CsCl-type YZn by PBEsol -> D(E) averaged from about 0.2 eV below to about 0.2 eV above E_F 1.161 states/eV per atom, average electron speed at the Fermi level 2.864 10⁵ m/s
MnCoNi6 [Pmm2, #25], +2% [010] uniaxial strain by PBEsol -> D(E) averaged from about 0.2 eV below to about 0.2 eV above E_F 1.195 states/eV per atom, spin polarisation in the vicinity of the Fermi level -56.35 %, maximum site-projected spin moment 3.046 μB, energy relative to the unstrained structure 3.238 meV per atom, uniaxial stress (tension positive) 4.663 GPa
V3Te2Se [P-6m2, #187] by PBE -> D(E) averaged from about 0.2 eV below to about 0.2 eV above E_F 0.911 states/eV per atom, spin polarisation in the vicinity of the Fermi level 39.62 %, maximum site-projected spin moment 2.227 μB
Zr3CN2 [P-3m1], +1.5% biaxial strain in the (11-20) plane by PBEsol -> D(E) averaged from about 0.2 eV below to about 0.2 eV above E_F 0.315 states/eV per atom, energy relative to the unstrained structure 8.486 meV per atom, average in-plane stress (tensile positive) 7.438 GPa
LuPrSn6 [P4/mmm, #123] by r²SCAN -> D(E) averaged from about 0.2 eV below to about 0.2 eV above E_F 0.699 states/eV per atom, spin polarisation in the vicinity of the Fermi level 36.28 %, maximum site-projected spin moment 2.187 μB
GeSi2C2Sn [Imm2, #44] by WC -> D(E) averaged from about 0.2 eV below to about 0.2 eV above E_F 0.251 states/eV per atom
MnPdNiIn [F-43m, #216] by PBE -> D(E) averaged from about 0.2 eV below to about 0.2 eV above E_F 0.569 states/eV per atom, average electron speed at the Fermi level 5.693 10⁵ m/s, spin polarisation in the vicinity of the Fermi level -28.63 %, maximum site-projected spin moment 3.722 μB
Co2RhPt [P3m1, #156], at the lattice parameters of Ru2RhPt by optB88-vdW -> D(E) averaged from about 0.2 eV below to about 0.2 eV above E_F 1.238 states/eV per atom, spin polarisation in the vicinity of the Fermi level -36.12 %, maximum site-projected spin moment 1.948 μB
RhCo3 [Pm-3m, #221] by PBEsol -> D(E) averaged from about 0.2 eV below to about 0.2 eV above E_F 1.338 states/eV per atom, average electron speed at the Fermi level 2.800 10⁵ m/s, spin polarisation in the vicinity of the Fermi level -52.65 %, maximum site-projected spin moment 1.814 μB
Ni3Cu4 [I4/mmm, #139] by r²SCAN -> D(E) averaged from about 0.2 eV below to about 0.2 eV above E_F 0.745 states/eV per atom, spin polarisation in the vicinity of the Fermi level -40.39 %, maximum site-projected spin moment 0.578 μB
cubic SrRuO3 by LAK -> D(E) averaged from about 0.2 eV below to about 0.2 eV above E_F 0.226 states/eV per atom, spin polarisation in the vicinity of the Fermi level -65.78 %, maximum site-projected spin moment 1.526 μB [experiment: SrRuO3 (perovskite, Pnma): ordered moment 1.4 μB (for Ru, neutron diffraction)]
CsYMg8 [C2/m, #12] by PBE -> D(E) averaged from about 0.2 eV below to about 0.2 eV above E_F 0.792 states/eV per atom
MoReS3Se, sheet, +0.5% biaxial strain in its plane by PBE -> D(E) averaged from about 0.2 eV below to about 0.2 eV above E_F 0.577 states/eV per atom, energy relative to the unstrained structure 0.398 meV per atom, mean in-plane 2D stress (positive = tensile) 0.432 N/m
HfWC [P3m1, #156] by LDA -> D(E) averaged from about 0.2 eV below to about 0.2 eV above E_F 0.385 states/eV per atom, average electron speed at the Fermi level 2.260 10⁵ m/s
Pt3NiSi4 [Pm], -2% biaxial strain in the (001) plane by PBEsol -> D(E) averaged from about 0.2 eV below to about 0.2 eV above E_F 0.291 states/eV per atom, energy relative to the unstrained structure 10.83 meV per atom, average in-plane stress (tensile positive) -6.184 GPa
CoPtNi2Si4 [Pm, #6], (001) in-plane biaxial strain of +2%, no out-of-plane cell relaxation by r²SCAN -> D(E) averaged from about 0.2 eV below to about 0.2 eV above E_F 0.289 states/eV per atom, energy relative to the unstrained structure 13.43 meV per atom, average in-plane stress (tensile positive) 8.288 GPa
Co2Cu2Al [Imm2, #44], -1.5% [100] uniaxial strain by PBEsol -> D(E) averaged from about 0.2 eV below to about 0.2 eV above E_F 0.655 states/eV per atom, spin polarisation in the vicinity of the Fermi level -39.80 %, maximum site-projected spin moment 1.578 μB, energy relative to the unstrained structure 1.386 meV per atom
ScN [Fm-3m, #225], +2% [111] uniaxial strain by LDA -> D(E) averaged from about 0.2 eV below to about 0.2 eV above E_F 0.034 states/eV per atom, energy relative to the unstrained structure 5.443 meV per atom, uniaxial stress (tension positive) 8.367 GPa
LiSi2 [P-3m1, #164] by revPBE -> D(E) averaged from about 0.2 eV below to about 0.2 eV above E_F 0.392 states/eV per atom, average electron speed at the Fermi level 5.524 10⁵ m/s
full-Heusler Co2FeAl, +1.5% [001] uniaxial strain by revTPSS (remark: doubtful) -> D(E) averaged from about 0.2 eV below to about 0.2 eV above E_F 0.233 states/eV per atom, spin polarisation in the vicinity of the Fermi level 81.86 %
MgAl2 [Fd-3m, #227] by r²SCAN -> D(E) averaged from about 0.2 eV below to about 0.2 eV above E_F 0.331 states/eV per atom
MgRuSb2 [R3m] by PBE -> D(E) averaged from about 0.2 eV below to about 0.2 eV above E_F 0.746 states/eV per atom, average electron speed at the Fermi level 4.031 10⁵ m/s
TiAl [I41/amd] by PBEsol -> D(E) averaged from about 0.2 eV below to about 0.2 eV above E_F 0.559 states/eV per atom, average electron speed at the Fermi level 3.075 10⁵ m/s
FeCoPtNi [Pmmm, #47], biaxially strained by +2% in the (001) plane by PBE -> D(E) averaged from about 0.2 eV below to about 0.2 eV above E_F 0.753 states/eV per atom, spin polarisation in the vicinity of the Fermi level -55.11 %, maximum site-projected spin moment 2.930 μB, energy relative to the unstrained structure 9.416 meV per atom, average in-plane stress (tensile positive) 5.693 GPa